Computed values

clean (001) surface of silicon with 2×1 periodicity, reaction SiH3CH3(g) → SiH2CH3* + H* (dissociative adsorption; SiH2CH3 goes to the Sb atom and H to the Si atom) at the two atoms of one dimer (bare Si and bare Sb), 2.36 nm² surface cell by RPBE//r2SCAN+rVV10 (remark: r2SCAN+rVV10 missed its lab check on barriers) => activation barrier (from the adsorbed state) 0.64 eV, transition-state energy (relative to the separated reactants) 0.75 eV, reverse barrier 1.11 eV, overall barrier (largest rise from any state to a later one) 0.75 eV
bare m-HfO2(-111) surface, etch step *Hf + *OH + HCl(g) → *Hf-Cl + H2O(g) (HCl turning OH into H2O; once the site has reacted with 1 HCl), 1.31 nm² surface cell by ωB97M-V//r2SCAN+rVV10 (remark: not checked against measurements; a barrierless path may exist) => activation barrier (from the adsorbed state) 0.12 eV, transition-state energy (relative to the separated reactants) -0.31 eV, reverse barrier (from the adsorbed products) 0.48 eV
otherwise H-terminated Si(001)-(2×1), reaction SiHCl3(g) → SiHCl2* + Cl* (dissociative adsorption; SiHCl2 goes to the Sn atom and Cl to the Si atom) at the two atoms of one dimer (bare Si and bare Sn), 2.36 nm² surface cell by RPBE//r2SCAN+rVV10 (remark: r2SCAN+rVV10 missed its lab check on barriers) => activation barrier (from the adsorbed state) 0.53 eV, transition-state energy (relative to the separated reactants) 0.71 eV, reverse barrier 1.68 eV, overall barrier (largest rise from any state to a later one) 0.71 eV
bare Mo(110), reaction RuO4 → Ru* + O* + O* + O* + O*, 1.12 nm² cell by RPBE//r2SCAN+rVV10 (remark: r2SCAN+rVV10 missed its lab check on barriers) => activation barrier (from the adsorbed state) 2.28 eV, transition-state energy (relative to the separated reactants) -4.28 eV
amorphous SiO2 with 4.1 OH per nm², carrying the product of O-H* + RuCp2 → O-Ru(C5H5)* + CpH, reaction Ru(C5H5)* + H2 → RuH(C5H5)* + H* (with that H on an atom that held the fragment), 1.45 nm² supercell by rev-vdW-DF2//r2SCAN+rVV10 (remark: not checked against measurements; one patch of a glass that a learned potential made; the precursor's own reaction is doubtful; the slab has a lower form) => activation barrier (from the adsorbed state) 0.89 eV, transition-state energy (relative to the separated reactants) 0.57 eV, reaction energy (from the separated reactants to the adsorbed products) 0.48 eV
clean Ag(111), reaction MoO2Cl2 → MoO2Cl* + Cl* (dissociative adsorption), 1.15 nm² surface cell by rev-vdW-DF2//r2SCAN+rVV10 (remark: r2SCAN+rVV10 missed its lab check on barriers; the saddle may be that of another motion) => activation barrier (from the start of the path) 0.10 eV, transition-state energy (relative to the separated reactants) -0.42 eV, reverse barrier 0.07 eV, overall barrier (largest rise from any state to a later one) 0.12 eV
hydrogen-terminated silicon (111) with one Si-H bond per top-layer atom, etch step (*Si)GeH2Cl → *SiH + GeHCl(g) (GeHCl leaving), 1.15 nm² surface cell by HSE06-D3(BJ)//r2SCAN+rVV10 (remark: r2SCAN+rVV10 missed its lab check on barriers; a lower path may exist; the products lie above the transition state; the saddle covers only part of the step) => activation barrier 1.54 eV, overall barrier (largest rise from any state to a later one, desorption included) 1.82 eV
Si0.5Ge0.5(100)-(2×1), with one F on each dimer atom, etch step F2(g) → F (on a further Ge) + F (on its neighbour Si and the site's own Ge), with the surface's Si-Ge (the named bond) parted (the first reaction of F2 near the Ge-Si back bond of (*Si)2(*SiF)GeF), at a site where one Si atom starts bonded to Si at 2.35, Ge at 2.39, Ge at 2.40, Ge at 2.40 Å, 1.22 nm² cell by HSE06-D3(BJ)//r2SCAN+rVV10 (remark: r2SCAN+rVV10 missed its lab check on barriers; another bond may react more easily; one random arrangement of the alloy) => activation barrier (from the adsorbed state) 0.13 eV, transition-state energy (relative to the separated reactants) 0.09 eV, reverse barrier 4.78 eV, overall barrier (largest rise from any state to a later one) 0.13 eV
amorphous Al2O3 with 7.2 OH per nm², reaction O-H* + RuCpEt(CO)2 → O-Ru(C5H5)(CO)2* + C2H6 (RuCpEt(CO)2 = dicarbonyl(cyclopentadienyl)(ethyl)ruthenium), 1.11 nm² cell by HSE06-D3(BJ)//r2SCAN+rVV10 (remark: r2SCAN+rVV10 missed its lab check on barriers; includes a surface proton's move; one patch of a glass that a learned potential made; the saddle may be that of another motion; the slab has a lower form) => activation barrier (from the adsorbed state) 1.83 eV
(01-12)-oriented InF3 surface, ligand transfer F* + SiCl4 → Cl* + SiFCl3, which hands Cl to a top In atom (originally bonded to 6 F), 1.17 nm² surface cell by rev-vdW-DF2//r2SCAN+rVV10 (remark: r2SCAN+rVV10 missed its lab check on barriers) => activation barrier (from the adsorbed state) 0.34 eV, transition-state energy (relative to the separated reactants) 0.00 eV, reverse barrier (from the adsorbed products) 0.91 eV, overall barrier (largest rise from any state to a later one, desorption included) 0.34 eV
amorphous SiOₓ with x = 1.5 (modelled as Si44O66), reaction Si-Si + NH3 → Si-NH2 + H-Si of one molecule with one Si-Si bond, at one 2.42 Å bond picked for a low transition state, with the attacked Si bonded to 2 O and 2 Si, and the leaving Si to 2 O and 2 Si at angles of 101°, 105° and 125° to the bond by r2SCAN+rVV10 (remark: barely checked against measurements; the glass is a bond-switching model; other bonds change too; probably about 0.2 eV too low, to judge by coupled cluster on molecules; includes the molecule's move from another atom, where it may react more easily; the search may have missed a lower form) => activation barrier (from the molecule's lowest state beside the bond) 2.05 eV
bare α-MoO3(010), ligand transfer O* + SF4 → O-SF3* + F*, which hands F to a top Mo atom (originally bonded to 6 O), 1.29 nm² cell by RPBE//r2SCAN+rVV10 (remark: not checked against measurements; a lower path may exist; the slab may be too thin) => activation barrier (from the adsorbed state) 1.04 eV, transition-state energy (relative to the separated reactants) 1.36 eV, reverse barrier 0.11 eV, overall barrier (largest rise from any state to a later one) 1.36 eV
adsorbate-free GaN(10-10), etch step CHF3(g) → CF2 (near the surface, with no covalent bond to it) + F (on 1 Ga) + H (on 1 N) (CHF3 breaking its C-F bond), 0.99 nm² surface cell by rev-vdW-DF2//r2SCAN+rVV10 (remark: not checked against measurements) => activation barrier (from the adsorbed state) 0.62 eV, transition-state energy (relative to the separated reactants) 0.19 eV, reverse barrier 0.24 eV, overall barrier (largest rise from any state to a later one) 0.62 eV
H-precovered 4H-SiC(0001) surface with bilayer steps, bare only where the reaction needs open sites, reaction CH3* → CH2* + H* (decomposition of an adsorbed fragment; the group's H moves to a surface C atom that is two bonds from its site) at two neighbouring atoms of a step's edge (C-CH3 and bare C), 2.62 nm² surface cell by HSE06-D3(BJ)//r2SCAN+rVV10 (remark: r2SCAN+rVV10 missed its lab check on barriers) => activation barrier 1.35 eV, reverse barrier 1.62 eV
otherwise H-covered Ge(001)-2×1, reaction SiH2Cl2(g) → SiHCl2* + H* (dissociative adsorption) at the two atoms of one dimer (bare Ge and bare Ge), 2.56 nm² cell by r2SCAN+rVV10 (remark: this method missed its lab check on barriers) => activation barrier (from the adsorbed state) 0.46 eV, transition-state energy (relative to the separated reactants) 0.05 eV, reverse barrier 1.86 eV, overall barrier (largest rise from any state to a later one) 0.46 eV
β-phase Ga2O3(010) surface after hydroxylation, with areal densities of 5.8 nm⁻² for terminal OH and 5.8 nm⁻² for bridging OH, reaction O-H* + SnMe(NMe2)3 → O-SnMe(NMe2)2* + HNMe2 (first ligand exchange), 1.37 nm² surface cell by r2SCAN+rVV10 (remark: this method missed its lab check on barriers; a barrierless path may exist) => activation barrier (from the adsorbed state) 0.13 eV, transition-state energy (relative to the separated reactants) -1.11 eV, reverse barrier (from the adsorbed products) 0.88 eV, overall barrier (largest rise from any state to a later one, desorption included) 1.12 eV
clean (11-20) face of AlN, reaction SiH4(g) → SiH3* + H* (dissociative adsorption; SiH3 goes to the N atom and H to the Al atom) at two bonded surface atoms (bare Al and bare N), 1.07 nm² surface cell by rev-vdW-DF2//r2SCAN+rVV10 (remark: r2SCAN+rVV10 missed its lab check on barriers) => activation barrier (from the adsorbed state) 0.07 eV, transition-state energy (relative to the separated reactants) -0.68 eV, reverse barrier 0.89 eV
a-Si3N4 surface at coverages of 4.3 nm⁻² for F and 4.3 nm⁻² for NH, reaction RuO4 → RuO4* (in which the surface's N-Si bond parts), 1.16 nm² supercell by HSE06-D3(BJ)//r2SCAN+rVV10 (remark: r2SCAN+rVV10 missed its lab check on barriers; its edge-sharing tetrahedra may be unusually reactive; its electronic state is in doubt; one patch of a glass that a learned potential made; the slab has a lower form) => activation barrier (from the adsorbed state) 1.42 eV, transition-state energy (relative to the separated reactants) 0.79 eV
hydroxylated monoclinic ZrO2(-111), with 4.5 bridging OH per nm², reaction O-H* + Mo(NMe2)4 → O-Mo(NMe2)3* + HNMe2 (Mo(NMe2)4 = tetrakis(dimethylamido)molybdenum), 1.33 nm² cell by rev-vdW-DF2//r2SCAN+rVV10 (remark: r2SCAN+rVV10 missed its lab check on barriers; a lower path may exist; includes a rearrangement of the surface; its electronic state is in doubt) => activation barrier (from the adsorbed state) 0.40 eV
bare Cu(111), reaction TiBr4 → TiBr3* + Br*, 0.88 nm² cell by RPBE//r2SCAN+rVV10 (remark: r2SCAN+rVV10 missed its lab check on barriers; a lower path may exist; a structure isn't fully relaxed) => activation barrier (from the adsorbed state) 0.10 eV, transition-state energy (relative to the separated reactants) 0.63 eV
adsorbate-free Si(001)-(2×1) strained biaxially by +1.5% in the surface plane, reaction N (adatom) + Si (top layer) → N (top layer) + Si (adatom) (an adatom's exchange into the top layer), 2.44 nm² surface cell by r2SCAN+rVV10 (remark: not checked against measurements; its electronic state is in doubt) => activation barrier 1.24 eV, reverse barrier (from an intermediate) 0.85 eV
amorphous Si2N2O surface terminated with 1.7 NH2, 3.4 OH and 3.4 NH groups per nm², reaction Ru(tmm)(CO)3 → RuC7H6O3* (in which the surface's Si-N bond parts; Ru(tmm)(CO)3 = tricarbonyl(trimethylenemethane)ruthenium), 1.18 nm² supercell by HSE06-D3(BJ)//r2SCAN+rVV10 (remark: r2SCAN+rVV10 missed its lab check on barriers; its edge-sharing tetrahedra may be unusually reactive; one patch of a glass that a learned potential made; the slab has a lower form) => activation barrier (from the adsorbed state) 2.24 eV, transition-state energy (relative to the separated reactants) 1.45 eV
amorphous TiO2 surface bearing 4.1 OH groups per nm², reaction O-H* + Hf(NMe2)4 → O-Hf(NMe2)3* + HNMe2 (Hf(NMe2)4 = tetrakis(dimethylamido)hafnium), 1.46 nm² supercell by optB88-vdW//r2SCAN+rVV10 (remark: r2SCAN+rVV10 missed its lab check on barriers; one patch of a glass that a learned potential made) => activation barrier (from the adsorbed state) 0.19 eV, transition-state energy (relative to the separated reactants) -2.17 eV
wurtzite CoO(0001) with 5.7 bridging OH per nm² (a model of cobalt's native oxide), reaction Mo(NMe2)4 → Mo(NMe2)3* + NMe2* (with further changes of bonds; Mo(NMe2)4 = tetrakis(dimethylamido)molybdenum), 1.40 nm² cell by r2SCAN+rVV10 (remark: this method missed its lab check on barriers; an electron probably moves on adsorption; includes a rearrangement of the surface) => activation barrier (from the adsorbed state) 0.77 eV